Computed values

| compound | case | method | remark | result |
|---|---|---|---|---|
| O at the Σ13 (320)[001] symmetric tilt grain boundary in fcc Cu | interstitial, 1.45 solute atoms per nm² | PBEsol + Landauer transport | the same calculation in r2SCAN missed its lab check on pure metals' clean boundaries; may not be converged | specific resistance added to the clean boundary's 0.163 fΩ m²; specific resistance 0.278 fΩ m²; mean electron reflection probability 24.5 %; Landauer conductance per area 0.8803 ×10¹⁵ S/m² |
| F_i at the θ-CuAl2 (101)[010] STGB | 1.08 solute atoms per nm² | PBEsol + Landauer transport | the same calculation in r2SCAN missed its lab check on pure metals' clean boundaries; a lower structure of the clean boundary exists; may not be converged | specific resistance added to the clean boundary's 0.075 fΩ m²; specific resistance 0.712 fΩ m²; mean electron reflection probability 41.9 %; Landauer conductance per area 0.5879 ×10¹⁵ S/m² |
| interstitial C at the asymmetric 48.9° grain boundary (1 -4 0)/(-10 -2 7) (Σ51) in bcc Mo | site ranked 64 of 123 from the most stable by a learned potential, 0.81 solute atoms per nm² | LAK + Landauer transport | the same calculation in r2SCAN missed its lab check on pure metals' clean boundaries | specific resistance added to the clean boundary's 0.056 fΩ m²; specific resistance 1.12 fΩ m²; mean electron reflection probability (incident from the (1 -4 0) grain) 57.7 %; mean electron reflection probability (incident from the (-10 -2 7) grain) 55.7 %; Landauer conductance per area 0.5055 ×10¹⁵ S/m² |
| Cl substituting for Al at the Σ7 (321)[-111] symmetric tilt grain boundary in CsCl-type NiAl | 1.09 solute atoms per nm² | PBEsol + Landauer transport | the same calculation in r2SCAN missed its lab check on pure metals' clean boundaries; may not be converged | specific resistance added to the clean boundary's 0.135 fΩ m²; specific resistance 0.845 fΩ m²; mean electron reflection probability 47.0 %; Landauer conductance per area 0.5560 ×10¹⁵ S/m² |
| C at an interstitial site of the asymmetric (1 -5 5)/(-7 -1 1) grain boundary (Σ17, 61.9°) in fluorite CoSi2 | site ranked 3 of 107 from the most stable by a learned potential, 0.99 solute atoms per nm² | r²SCAN + Landauer transport | this method missed its lab check on pure metals' clean boundaries; may depend on the cell's size; may not be converged | specific resistance added to the clean boundary's 0.13 fΩ m²; specific resistance 3.09 fΩ m²; mean electron reflection probability (incident from the (1 -5 5) grain) 71.3 %; mean electron reflection probability (incident from the (-7 -1 1) grain) 71.0 %; Landauer conductance per area 0.2299 ×10¹⁵ S/m² |
| B interstitial at the Σ5 (210)[001] symmetric tilt GB of CsCl-structured RuAl | 0.84 solute atoms per nm² | PBEsol + Landauer transport | the same calculation in r2SCAN missed its lab check on pure metals' clean boundaries; may not be converged | specific resistance added to the clean boundary's 0.11 fΩ m²; specific resistance 1.81 fΩ m²; mean electron reflection probability 70.8 %; Landauer conductance per area 0.3904 ×10¹⁵ S/m² |
| fcc Ir Σ3(112)[1-10] symmetric tilt GB with Cu solute | substituting for Ir, 2.76 solute atoms per nm² | LAK + Landauer transport | the same calculation in r2SCAN missed its lab check on pure metals' clean boundaries; may not be converged | specific resistance added to the clean boundary's 0.172 fΩ m²; specific resistance 0.775 fΩ m²; mean electron reflection probability 60.4 %; Landauer conductance per area 0.7802 ×10¹⁵ S/m² |
| interstitial O at the Σ27 35.4° asymmetric GB (1 -4 1)/(-11 -4 5) in fcc Rh | site ranked 75 of 146 from the most stable by a learned potential, 1.09 solute atoms per nm² | PBEsol + Landauer transport | the same calculation in r2SCAN missed its lab check on pure metals' clean boundaries | specific resistance added to the clean boundary's 0.029 fΩ m²; specific resistance 0.484 fΩ m²; mean electron reflection probability (incident from the (1 -4 1) grain) 53.3 %; mean electron reflection probability (incident from the (-11 -4 5) grain) 52.9 %; Landauer conductance per area 1.096 ×10¹⁵ S/m² |
| hcp Ru (10-11)[1-210] symmetrical tilt grain boundary containing Mg | substituting for Ru, 7.6 solute atoms per nm² | LAK + Landauer transport | the same calculation in r2SCAN missed its lab check on pure metals' clean boundaries; may not be converged | specific resistance added to the clean boundary's 0.797 fΩ m²; specific resistance 1.08 fΩ m²; mean electron reflection probability 63.8 %; Landauer conductance per area 0.5887 ×10¹⁵ S/m² |
| (110)-twinned MnP-type NiSi with Si replaced by Ni at the twin boundary | 1.47 solute atoms per nm² | PBEsol + Landauer transport | the same calculation in r2SCAN missed its lab check on pure metals' clean boundaries; may not be converged | specific resistance added to the clean boundary's 0.13 fΩ m²; specific resistance 1.28 fΩ m²; mean electron reflection probability 44.1 %; Landauer conductance per area 0.3452 ×10¹⁵ S/m² |
| P substituted for Ti at the (011) twin boundary in TiSi2 (C54 structure) | 0.88 solute atoms per nm², with a the shortest axis and c the longest | LAK + Landauer transport | the same calculation in r2SCAN missed its lab check on pure metals' clean boundaries; may not be converged | specific resistance added to the clean boundary's 0.315 fΩ m²; specific resistance 1.13 fΩ m²; mean electron reflection probability 41.0 %; Landauer conductance per area 0.3631 ×10¹⁵ S/m² |
| L12 Al3Sc Σ5 (310)[001] symmetric tilt boundary with Ru replacing Sc | 1.89 solute atoms per nm² | LAK + Landauer transport | the same calculation in r2SCAN missed its lab check on pure metals' clean boundaries; may not be converged | specific resistance added to the clean boundary's 0.47 fΩ m²; specific resistance 2.28 fΩ m²; mean electron reflection probability 56.8 %; Landauer conductance per area 0.2493 ×10¹⁵ S/m² |
| symmetric [1-10] tilt grain boundary on the (112) plane of C11b MoSi2 containing Cu in place of Si | 1.22 solute atoms per nm² | r²SCAN + Landauer transport | this method missed its lab check on pure metals' clean boundaries; may not be converged; sensitive to the cell, as the crystal has few channels | specific resistance added to the clean boundary's 14.9 fΩ m²; specific resistance 29.8 fΩ m²; mean electron reflection probability 79.4 %; Landauer conductance per area 0.02669 ×10¹⁵ S/m² |